HSE06 without spin-orbit coupling, over all directions run on PtGeS (P2_13), carriers: electrons finished: conduction-band effective mass = 1.63 m_e
HSE06 with spin-orbit coupling where it matters, over all directions run on ZnGa4ON4 (R3m) finished: conduction-band effective mass = 0.22 m_e
r2SCAN+rVV10, without spin-orbit coupling, over all directions run on CdGe2I6 (R-3) finished: conduction-band effective mass = 0.67 m_e
HSE06 with spin-orbit coupling where it matters, over all directions run on Sb2TeSe2 (Pnma), carriers: electrons finished: conduction-band effective mass = 0.33 m_e
HSE06 with spin-orbit coupling where it matters run on Sb2S3 (R-3m) finished: conduction-band effective mass = 0.25 m_e
HSE06 with spin-orbit coupling where it matters run on Sr4Bi2Te (I-42d), carriers: both finished: conduction-band effective mass = 0.13 m_e
r2SCAN, without spin-orbit coupling, over all directions run on Ba3Hf3Si2O13 (P-62m) finished: conduction-band effective mass = 1.42 m_e
HSE06 with spin-orbit coupling where it matters, over all directions run on ScSbS3 (Pnma), carriers: electrons finished: conduction-band effective mass = 0.48 m_e